Simulation summary

formula; system; theory; remark; mean BEC of Ti [e]; mean BEC of Hf [e]; mean BEC of Zr [e]; mean BEC of O [e]
P42/nmc tetragonal Hf₀.₅Zr₀.₅O₂ containing 12.5% titanium on the metal sites; epitaxially strained to the (001) plane of the polar phase at -2% biaxial strain, in its own lowest-energy orientation, single Hf₁₄Zr₁₄Ti₄O₆₄ SQS; r2SCAN+rVV10; the tetragonal cell is distorted, and is tetragonal only on average; 5.27; 5.32; 5.38; -2.67